DFT results

A vacancy–beryllium defect pair (V<sub>N</sub>–Be<sub>Ga</sub>) in GaN (lowest-energy configuration for each charge state) was studied in HSE06 (remark: not checked against measurements), where its lowest principal value of the elastic dipole (positive if it expands the crystal) (charge 0) equals -14.3 eV, its middle principal value of the elastic dipole (positive if it expands the crystal) (charge 0) equals -14.3 eV and its highest principal value of the elastic dipole (positive if it expands the crystal) (charge 0) equals -2.1 eV.
A barium–barium defect pair (Ba<sub>Hf</sub>–Ba<sub>Hf</sub>) in monoclinic HfO<sub>2</sub> (lowest-energy configuration for each charge state) was studied in r²SCAN (remark: not checked against measurements), where its lowest principal value of the elastic dipole (positive if it expands the crystal) (charge -4, Fermi level at the valence band top) equals 13.5 eV, its middle principal value of the elastic dipole (positive if it expands the crystal) (charge -4, Fermi level at the valence band top) equals 45.7 eV and its highest principal value of the elastic dipole (positive if it expands the crystal) (charge -4, Fermi level at the valence band top) equals 50.0 eV.
A fluorine–calcium defect pair (F<sub>O</sub>–Ca<sub>Al</sub>) in corundum (Al<sub>2</sub>O<sub>3</sub>) (lowest-energy configuration for each charge state) was studied in HSE06 (remark: the supercell may bias an open shell's anisotropy; not checked against measurements), where its lowest principal value of the elastic dipole (positive if it expands the crystal) (charge +1, Fermi level at the valence band top) equals 15.7 eV, its middle principal value of the elastic dipole (positive if it expands the crystal) (charge +1, Fermi level at the valence band top) equals 21.0 eV and its highest principal value of the elastic dipole (positive if it expands the crystal) (charge +1, Fermi level at the valence band top) equals 27.8 eV.
Within DD-r²SCAN, a zirconium–hafnium defect pair (Zr<sub>Al</sub>–Hf<sub>Al</sub>) in AlN (lowest-energy configuration for each charge state) (remark: not checked against measurements) is found to have a lowest principal value of the elastic dipole (positive if it expands the crystal) (charge +1, Fermi level at the valence band top) of 21.6 eV, a middle principal value of the elastic dipole (positive if it expands the crystal) (charge +1, Fermi level at the valence band top) of 25.5 eV and a highest principal value of the elastic dipole (positive if it expands the crystal) (charge +1, Fermi level at the valence band top) of 26.3 eV.
Within DD-r²SCAN, a scandium–aluminum defect pair (Sc<sub>Si</sub>–Al<sub>Si</sub>) in 4H-SiC in P6<sub>3</sub>mc, No. 186 (lowest-energy configuration for each charge state) (remark: the pair may not be bound; not checked against measurements) is found to have a lowest principal value of the elastic dipole (positive if it expands the crystal) (charge -2, Fermi level at the valence band top) of 19.0 eV, a middle principal value of the elastic dipole (positive if it expands the crystal) (charge -2, Fermi level at the valence band top) of 20.3 eV and a highest principal value of the elastic dipole (positive if it expands the crystal) (charge -2, Fermi level at the valence band top) of 22.0 eV.
Within r²SCAN, C on O's site next to Mg on Si's site in alpha-quartz SiO2 in P3221 (in its lowest form at each charge) (remark: the spin is unsure; the supercell may bias an open shell's anisotropy; not checked against measurements) is found to have a lowest principal value of the elastic dipole (positive if it expands the crystal) (charge 0) of -13.3 eV, a middle principal value of the elastic dipole (positive if it expands the crystal) (charge 0) of 0.4 eV and a highest principal value of the elastic dipole (positive if it expands the crystal) (charge 0) of 12.7 eV.